VSn3Se8 [P-3m1]
functional: LDA
remark: doubtful: it includes the strain energy of another functional's geometry
formation energy from the elements: -0.3 eV/atom

ordered In0.25Al0.75P0.25As0.75 [Pmm2]
functional: r2SCAN
formation energy from the elements: -0.6 eV/atom

NiO2F [C2221]
functional: PBEsol
formation energy from the elements: -0.8 eV/atom

Mg2Ga2O5 [P63/mmc]
functional: SCAN
remark: doubtful: it includes the strain energy of another functional's geometry
formation energy from the elements: -2.4 eV/atom

Ag2ZnGeSe3Te [Cm]
functional: rev-vdW-DF2
remark: doubtful: it includes the strain energy of another functional's geometry
formation energy from the elements: -0.2 eV/atom

Cr4Al23 [P63/mmc]
functional: SevenNet-0 (machine-learned potential)
formation energy from the elements: -0.2 eV/atom

Cd6Se5Te [P-3m1]
functional: vdW-DF-C09
remark: doubtful: it includes the strain energy of another functional's geometry
formation energy from the elements: -0.5 eV/atom

LaPb [Pm-3m]
functional: HSE06
formation energy from the elements: -0.6 eV/atom